First-principles data

ScBiO3 [Cc], +1.5% uniaxial deformation along [001], cell otherwise fixed by HSE -> theoretical E_g^dir 4.025 eV
TaNiPt [C2/m] by GGA-PBEsol -> volume 14.5 A^3/atom
Lu2Si2Se7 [C2/m] by GGA-PBEsol -> Debye temperature from elastic constants 216.2 K
LaRu12B6 [R-3m] by OFR2 (remark: doubtful: it includes the strain energy of another functional's geometry) -> formation energy per atom -0.25 eV per atom
Cr2AuSe4 [Fd-3m] by r2SCAN+rVV10 -> net spin moment 0.77 Bohr magnetons per atom
CoRuCuAl2 [P4mm], [001], [100] shear strain component = +3.6% by GGA-PBEsol -> N(E) within ~0.2 eV of E_F 0.703 states/eV per atom, total energy per atom referenced to zero strain 6.607 meV atom⁻¹, τ_shear 4.809 GPa
tin disulfide (SnS2) [Fd-3m] by SevenNet-l3i5 (machine-learned potential) -> B_0 36 GPa [lab value: SnS2 (P-3m1): bulk modulus = 27.9 GPa]
C10H8N6 [P21/c], [100], [010] shear strain component = +1.12% by r2SCAN+D3(BJ) -> total energy per atom referenced to zero strain 0.027 meV atom⁻¹, τ_shear 0.087 GPa